Computed values

formula; space group; case; functional; remark; result
Na2CaGeCl6; R3; -2.25% biaxial strain in the (0001) plane; PBEsol; -; "energy relative to the unstrained cell 2.968 meV/atom; mean in-plane stress, positive in tension -0.837 GPa"
mercury platinum chloride (HgPtCl6); C2/m; ε = +3% along [001], all other strain components zero; r2SCAN+D3(BJ); -; "energy relative to the unstrained cell 3.011 meV/atom; uniaxial stress, positive in tension 1.242 GPa"
Cd2 Mg1 O3 S1 Zn1; Pm; -0.8% uniaxial strain parallel to [010]; SevenNet-0 (machine-learned potential); -; "energy relative to the unstrained cell 0.229 meV/atom; uniaxial stress, positive in tension -0.567 GPa"
ordered Hg0.4Zn0.6Se0.8Te0.2; R3m; +0.5% biaxial strain parallel to (0001); Hartree-Fock; -; "energy relative to the unstrained cell 0.473 meV/atom; mean in-plane stress, positive in tension 0.508 GPa"
B3 AlAs; -; -3% uniaxial strain parallel to [110]; r2SCAN; -; "energy relative to the unstrained cell 7.997 meV/atom; uniaxial stress, positive in tension -3.781 GPa"
Li2 Mg1 Si1 Te4; I-42m; ε = +2% along [100], all other strain components zero; r2SCAN; -; "energy relative to the unstrained cell 1.622 meV/atom; uniaxial stress, positive in tension 0.852 GPa"
α-TeO2; P41212; -3% biaxial strain in the (110) plane; r2SCAN; -; "energy relative to the unstrained cell 11.98 meV/atom; mean in-plane stress, positive in tension -4.775 GPa"
potassium lanthanum titanium oxide (KLaTi2O6); C2/m; +2% uniaxial strain parallel to [010]; r2SCAN+D3(BJ)-ATM; -; "energy relative to the unstrained cell 3.221 meV/atom; uniaxial stress, positive in tension 3.071 GPa"
Mg3HgTe4; P-43m; +3% uniaxial strain along [001]; AM05; -; "energy relative to the unstrained cell 2.061 meV/atom; uniaxial stress, positive in tension 0.689 GPa"
BaAl2O4; P6322; -0.75% uniaxial strain along [1-100]; r2SCAN+rVV10; -; "energy relative to the unstrained cell 0.295 meV/atom; uniaxial stress, positive in tension -0.854 GPa"
Cs3TaS2Se2; Fmm2; -1% biaxial strain in the (001) plane; PBEsol; -; "energy relative to the unstrained cell 0.907 meV/atom; mean in-plane stress, positive in tension -0.395 GPa"
magnesium zinc telluride (Mg5ZnTe6); P-31m; +1% uniaxial strain parallel to [0001]; r2SCAN; -; "energy relative to the unstrained cell 0.714 meV/atom; uniaxial stress, positive in tension 0.881 GPa"
Ti3InN; Pm-3m; -2% biaxial strain in the (001) plane; r2SCAN+D3(BJ)-ATM+SOC; doubtful; energy relative to the unstrained cell -3.680 meV/atom
ordered Mg0.5Cd0.5Te; P-4m2; -1.5% biaxial strain parallel to (001); r2SCAN; -; "energy relative to the unstrained cell 2.061 meV/atom; mean in-plane stress, positive in tension -0.617 GPa"
S2 Se1 Zn3; I-4m2; -1.5% biaxial strain parallel to (100); r2SCAN; -; "energy relative to the unstrained cell 4.123 meV/atom; mean in-plane stress, positive in tension -2.081 GPa"
chalcopyrite BeGeN2; -; +1.6% biaxial strain parallel to (100); LDA; -; "energy relative to the unstrained cell 4.879 meV/atom; mean in-plane stress, positive in tension 5.369 GPa"